According to r2SCAN+rVV10, polar orthorhombic (Pca21) Hf0.5Zr0.5O2 with Gd on 12.5% of the cation sites and compensating vacancies on 3.12% of the O sites (clamped to the polar phase's (001) plane at -2% biaxial strain, in its own lowest orientation, one quasi-random Hf14Zr14Gd4O62 cell) (remark: not checked against measurements; 4f levels left out) has a computed energy band gap (counting any defect levels) of 4.2 eV.
According to HSE06 on r2SCAN+rVV10 geometries, w-AlN with 6.25% Hf and 2.08% compensating vacancies on the cation sublattice ((0001) film at +3% biaxial strain, one quasi-random Al44Hf3N48 cell, uniform polarization reversal through the layered hexagonal structure) has a computed energy band gap (at the transition state) of 4.0 eV.